Calculated properties

formula  system  functional  remark  net areal density of Ru atoms added per cycle at 100 °C [atoms/nm²]  net areal density of Ru atoms added per cycle at 200 °C [atoms/nm²]  net areal density of Ru atoms added per cycle at 300 °C [atoms/nm²]  net areal density of Ru atoms added per cycle at 400 °C [atoms/nm²]
Ru-on-Ru(0001) thermal ALD (Ru(PhEt)(chd) → CH3OH)  doses: 10 Pa for 2 s then 100 Pa for 10 s, with 5 s purges, PhEt: ethylbenzene, chd: 1,3-cyclohexadiene  a mean-field microkinetic model on r2SCAN+rVV10//rev-vdW-DF2 (worse than guessing on published processes)  this model missed its lab check; the model has no sink for the precursor's carbon, so any that stays limits growth; no growth of Ru, with solid C favoured; that may be false, as this functional puts deposition too far uphill  0.00  0.00  0.00  0.00